First-principles data

Task: estimate the harmonic transition-state theory on rev-vdW-DF2 result for the reaction MoH* → Mo* + H* on Mo/Si-terminated tetragonal MoSi2(110) (remark: this method missed its lab check on barriers).
Answer: log10 of the forward rate constant in s⁻¹ (200 °C) 9.9, log10 of the forward rate constant in s⁻¹ (300 °C) 10.4, log10 of the forward rate constant in s⁻¹ (400 °C) 10.8 and log10 of the backward rate constant in s⁻¹ (300 °C, per site at unit coverages) 12.7

Task: estimate the harmonic transition-state theory on RPBE//rev-vdW-DF2 result for the reaction Ru(dmpd)2* → Ru(CH3C(CH2)CHC(CH2)CH2)(dmpd)* + H* on Ru(10-15) precovered with 11.8 H per nm² (1.69 nm² cell, dmpd: 2,4-dimethylpentadienyl) (remark: an adsorbed state may be short-lived; may be too fast, as any rise to the separated fragments isn't counted; the reactant is unbound in this method, so this means little).
Answer: log10 of the forward rate constant in s⁻¹ (200 °C) 4.8, log10 of the forward rate constant in s⁻¹ (300 °C) 6.3 and log10 of the forward rate constant in s⁻¹ (400 °C) 7.3

Task: estimate the harmonic transition-state theory on rev-vdW-DF2 result for the reaction CH3CH2OH* → CH3CHOH* + H* on Mo(110) precovered with 10.7 CO per nm² (1.12 nm² cell) (remark: this method missed its lab check on clean surfaces' barriers).
Answer: log10 of the forward rate constant in s⁻¹ (200 °C) 1.9, log10 of the forward rate constant in s⁻¹ (300 °C) 3.8, log10 of the forward rate constant in s⁻¹ (400 °C) 5.1 and log10 of the reaction probability per collision from the gas (300 °C, if the layer doesn't block it) -10.6

Task: estimate the harmonic transition-state theory on optB88-vdW//rev-vdW-DF2 result for the reaction Ir(CH2CHCH2)2* + O* → Ir(CH2CHCH2)* + CH2CH(CH2)O* on Ir(111) (remark: the same calculation in rev-vdW-DF2 missed its lab check on barriers; the saddle is only one stage's, and another may be higher; a lower path, on which other bonds change too, may exist; the barrier may be far too high, as the path may not begin at the reactant's lowest pose; DFT didn't follow the whole path).
Answer: log10 of the forward rate constant in s⁻¹ (200 °C, per site at unit coverages) -4.7, log10 of the forward rate constant in s⁻¹ (300 °C, per site at unit coverages) -1.5, log10 of the forward rate constant in s⁻¹ (400 °C, per site at unit coverages) 0.7 and log10 of the backward rate constant in s⁻¹ (300 °C, per site at unit coverages) 0.3

Task: estimate the harmonic transition-state theory on r²SCAN+rVV10//rev-vdW-DF2 result for the elementary step NH₂* + O* → NH* + OH* on Rh(100) (remark: the same calculation in rev-vdW-DF2 missed its lab check on barriers; the barrier may be too low, as DFT didn't follow the whole path).
Answer: log10 of the forward rate constant in s⁻¹ (200 °C, per site at unit coverages) 7.0, log10 of the forward rate constant in s⁻¹ (300 °C, per site at unit coverages) 7.9, log10 of the forward rate constant in s⁻¹ (400 °C, per site at unit coverages) 8.5 and log10 of the backward rate constant in s⁻¹ (300 °C, per site at unit coverages) 5.9

Q: What does harmonic transition-state theory on optB88-vdW//rev-vdW-DF2 give for the elementary step SiF₂I₂* + * → SiFI₂* + F* on Mo₅Si₃(110) with Si termination (remark: the same calculation in rev-vdW-DF2 missed its lab check on barriers; the path may rise further; only an estimate, as no saddle converged)?
A: The log10 of the forward rate constant in s⁻¹ (200 °C) is 11.6, the log10 of the forward rate constant in s⁻¹ (300 °C) is 11.7, the log10 of the forward rate constant in s⁻¹ (400 °C) is 11.8, the log10 of the backward rate constant in s⁻¹ (300 °C, per site at unit coverages) is 4.3 and the log10 of the reaction probability per collision from the gas (300 °C) is -0.4.

Task: estimate the harmonic transition-state theory on RPBE//rev-vdW-DF2 result for H₂* → 2 H* on Al/Ir-terminated IrAl(110) with 11.7 H atoms per nm² preadsorbed (slab cell with a surface area of 1.02 nm²).
Answer: log10 of the forward rate constant in s⁻¹ (200 °C) -2.1, log10 of the forward rate constant in s⁻¹ (300 °C) -0.1, log10 of the forward rate constant in s⁻¹ (400 °C) 1.3, log10 of the backward rate constant in s⁻¹ (300 °C, per site at unit coverages) -3.4 and log10 of the reaction probability per collision from the gas (300 °C, if the layer doesn't block it) -12.4

Task: estimate the harmonic transition-state theory on optB88-vdW//rev-vdW-DF2 result for the reaction acac* → CH₃C(O)CHC(CH₂)O* + H* on Al/Ru-terminated RuAl(110) (acac: acetylacetonate) (remark: the same calculation in rev-vdW-DF2 missed its lab check on barriers).
Answer: log10 of the forward rate constant in s⁻¹ (200 °C) 7.9, log10 of the forward rate constant in s⁻¹ (300 °C) 8.8, log10 of the forward rate constant in s⁻¹ (400 °C) 9.4 and log10 of the backward rate constant in s⁻¹ (300 °C, per site at unit coverages) 7.0

Q: What does harmonic transition-state theory on optB88-vdW//rev-vdW-DF2 give for the reaction Si(CH3)2(CHCH2)* → Si(CH3)(CHCH2)* + CH3* on Al/Cu-terminated θ-CuAl2(101) (remark: the same calculation in rev-vdW-DF2 missed its lab check on barriers)?
A: The log10 of the forward rate constant in s⁻¹ (200 °C) is 2.9, the log10 of the forward rate constant in s⁻¹ (300 °C) is 4.7 and the log10 of the forward rate constant in s⁻¹ (400 °C) is 5.9.

Task: estimate the harmonic transition-state theory on r²SCAN+rVV10//rev-vdW-DF2 result for bond cleavage in SiH₂I₂* giving SiHI₂* + H* on Si-terminated C54-TiSi₂(111) after preadsorption of 5.9 I atoms nm⁻² (slab cell with a surface area of 1.36 nm²) (remark: the same calculation in rev-vdW-DF2 missed its lab check on clean surfaces' barriers; the layer has a lower arrangement that the search missed; the surface itself rearranges; only an estimate, as no saddle converged).
Answer: log10 of the forward rate constant in s⁻¹ (200 °C) -1.8, log10 of the forward rate constant in s⁻¹ (300 °C) 0.6, log10 of the forward rate constant in s⁻¹ (400 °C) 2.3 and log10 of the reaction probability per collision from the gas (300 °C, if the layer doesn't block it) -12.2

Task: estimate the harmonic transition-state theory on rev-vdW-DF2 result for the reaction Ni(acac)2* + H* → Ni(acac)* + Hacac* on Ni/Si-terminated NiSi(111) precovered with 2.6 H per nm² (1.54 nm² cell, Hacac: acetylacetone (enol), acac: acetylacetonate) (remark: this method missed its lab check on clean surfaces' barriers; the layer rearranges into a higher form than its reference, and a lower one may exist; the barrier may be far too high, as the path may not begin at the reactant's lowest pose; only an estimate, as no saddle converged; may be too fast, as any rise to the separated fragments isn't counted).
Answer: log10 of the forward rate constant in s⁻¹ (200 °C, per site at unit coverages) -5.1, log10 of the forward rate constant in s⁻¹ (300 °C, per site at unit coverages) -2.1 and log10 of the forward rate constant in s⁻¹ (400 °C, per site at unit coverages) -0.1

Q: What does harmonic transition-state theory on optB88-vdW//rev-vdW-DF2 give for the reaction Hf(NH2)CpCl2* → Hf(HCl)Cp(NH)Cl* on Hf/N-terminated HfN(100) (remark: the same calculation in rev-vdW-DF2 missed its lab check on barriers; probably too high; no saddle, and the path may rise further)?
A: The log10 of the forward rate constant in s⁻¹ (200 °C) is -12.8, the log10 of the forward rate constant in s⁻¹ (300 °C) is -8.0, the log10 of the forward rate constant in s⁻¹ (400 °C) is -4.6 and the log10 of the backward rate constant in s⁻¹ (300 °C) is 13.1.